Simulation summary

tetragonal Bi2OTe2 in P4/nmm, on the lattice of Bi2OSe2 | HSE06@PBE | calculated energy band gap 0.62 eV
trigonal GePb5Sn2 in P3m1, -1.5% uniaxial strain along [0001] | r2SCAN meta-GGA | calculated energy band gap 0.00 eV
CdMnSeTe in Cm | DFT (PBEsol) | calculated energy band gap 0.39 eV
monoclinic AlLu4NbO10 in Cc | HSE06 hybrid DFT | calculated energy band gap 5.07 eV
high quartz (O2Si), +2% biaxial strain in the (10-10) plane | DFT-LDA | calculated energy band gap 5.48 eV; vs lab value: unstrained O2Si (phase not stated): band gap = 9.0 eV (indirect)
hexagonal ordered ScGa0.5Al0.5O3 in P-6m2, +1.5% biaxial strain in the (10-10) plane | DFT-LDA | calculated energy band gap 2.94 eV
tetragonal Te8TiW in P422, +2.4% biaxial strain in the (001) plane | DFT (PBE) | calculated energy band gap 0.00 eV
BaPb3Al2Bi2O12 in I4mm | r2SCAN meta-GGA | calculated energy band gap 0.00 eV
cubic ordered Cs0.5Rb0.5Au in Fm-3m | HSEsol | calculated energy band gap 0.87 eV
orthorhombic ordered TiV2Ta0.5Nb0.5Si4 in Amm2 | r2SCAN meta-GGA (remark: doubtful: it relaxed to a cell whose proportions differ from the given one's by over 8%) | calculated energy band gap 0.00 eV
In2MoO6 in P42/mnm | r2SCAN meta-GGA | calculated energy band gap 1.34 eV
orthorhombic K2Se3 in Cmc21 | HSE06@PBE | calculated energy band gap 1.28 eV
ZrTaF6 in Fm-3m | DFT (PBEsol) | calculated energy band gap 0.00 eV
tetragonal S2Si | GW (G0W0@PBE) | calculated energy band gap 4.01 eV
rhombohedral As3CsHgO6 in R3, +2% biaxial strain in the (0001) plane, other dimensions held | HSE06@PBE | calculated energy band gap 2.51 eV
orthorhombic MgO3Si in Pnma | HSE06@PBE | calculated energy band gap 7.42 eV; vs lab value: MgO3Si (enstatite, Pbca): band gap = 8.8 eV (300 K, normal-incidence specular reflectance)
monoclinic ordered Sn0.5GeSi1.5N4 in C2, -2.4% biaxial strain in the (001) plane | DFT-LDA | calculated energy band gap 2.34 eV
2H-CGe | PBE0 | calculated energy band gap 3.93 eV
HfTi2SiO8 in C2/m | DFT (PBEsol) | calculated energy band gap 1.81 eV
hexagonal ordered W0.5Mo0.5SeTe in P-6m2 | GLLB-SC | calculated energy band gap 0.48 eV
rock-salt PbTe in Fm-3m | r2SCAN+rVV10 | calculated energy band gap 1.01 eV; vs lab value: band gap = 0.29 eV (NaCl type, at L)
trigonal S3SeSnZr in P3m1 | DFT-LDA | calculated energy band gap 0.27 eV
alpha-F2HK in I4/mcm, -1.5% uniaxial strain along [110] | r2SCAN meta-GGA | calculated energy band gap 7.95 eV
trigonal Hg2MgN2 in P-3m1 | RPBE | calculated energy band gap 0.00 eV